Simulation summary

DFT (r2SCAN) gives cadmium monosulfide (CdS) (P6₃mc, hexagonal) (WZ, [101̄0] tension, other σij = 0) a dilatation at 15% applied strain in tension of 3.1 %, a dilatation at 17.5% applied strain in tension of 3.4 %, a dilatation at 19.4% applied strain in tension of 3.4 %, a dilatation at 20% applied strain in tension of 3.1 % and a dilatation at 20.3% applied strain in tension of 3.0 %.
LAK ΔSCF on r²SCAN geometries gives an O atom (of a hydroxyl; neighbours Ga at 1.87 Å (which has 4 O), Zn at 2.28 Å (3 O), In at 2.41 Å (6 O); H at 0.973 Å; 0.97 Å from the defect) at interstitial H (charge -1; as a hydroxyl; nearest metals Zn at 2.2 Å, Ga at 2.2 Å, In at 2.7 Å, Zn at 2.8 Å and Ga at 3.1 Å) in amorphous indium gallium zinc oxide with an atomic ratio of In:Ga:Zn = 1:2:1 (remark: a learned potential made the glass; metals trap two of the electrons, and in HSE06 such forms are almost never as stable as charge +1; without the cell's charged background, about 0.2 eV higher per unit of positive charge) a ΔEB(O 1s) with respect to the pristine-film O average of 1.35 eV.
hybrid DFT (HSE06) gives an O vacancy with added N near the interface of amorphous Al2O3 on bixbyite In2O3(001) (1.2 Å into the amorphous Al2O3 from interface 1) (remark: one site in one model; this method missed its lab check) an isotropic 14N hyperfine splitting constant of the atom bearing the most spin density, in the +4 charge state of 41.0 MHz.
rev-vdW-DF2 gives CH₂CH₂I on CO-precovered Ru(0001) (9.8 CO/nm²) (in-plane cell area 1.02 nm²) (remark: an adsorbed state may be short-lived) a Bader net charge Q_ads of 0.15 e, a work function shift upon adsorption of -0.79 eV and a harmonic ν_max of the adsorbate of 3075 1/cm.
DFT (r2SCAN) predicts that O on P's site next to a vacancy of Ga in zinc-blende GaP (F-43m) (charge -2, C3v symmetry) (remark: the cell may be too small) has a mean O–Ga distance over 3 neighbors of the defect O atom in a 64-site cell with one k-point of 2.001 Å and a total spin magnetic moment of 0 Bohr magnetons.
r²SCAN on HSE06 geometries predicts that a complex of aluminum replacing silicon and a silicon-on-carbon antisite (AlSi–SiC) in 4H-carborundum (P6₃mc, hexagonal) (4H polytype, charge 0, spin 1/2, on the quasi-cubic site of C and the quasi-cubic site of Si, about C3v symmetry, nucleus: C with 4 Si at 1.87 to 1.90 Å, 3.2 Å from the atom with the most spin, mean of 3 alike) has a Voronoi spin population of the atom of 0.032 electrons.
DFT (r2SCAN) predicts that a Zn atom (bonded to 4 O; 3.82 Å from the defect) at an O vacancy holding one H (charge -1; as H on metal; the missing O was bonded to 4 Zn; nearest metals Zn at 1.6 Å, Zn at 1.8 Å, Zn at 1.8 Å, Zn at 2.5 Å and Zn at 3.4 Å) in amorphous Ga-Zn-O with Ga:Zn = 1:5 (remark: such values missed their lab check; a learned potential made the glass; metals trap two of the electrons, and in HSE06 such forms are almost never as stable as charge +1) has a ⁶⁷Zn quadrupolar coupling constant C_Q of -14.5 MHz and an EFG asymmetry parameter η of 0.50.
r²SCAN on r²SCAN+rVV10 geometries gives a C atom (in C6H5CoO; bonded to H, 2 C and Co; one of 5 alike) of the adsorbed product of the step CoCp(CO)2 → Co(C5H5)(CO)* + CO* on bare Al(111) (coverage 0.91 per nm²) (remark: the product may have lower forms; a charge-transfer final state, so the main line may lie higher) a Bader charge of C with the core hole (hole charge included) of -1.24 e and a Bader electrons gained by the adsorbate upon core-hole creation (overestimates the charge transfer) of 0.72.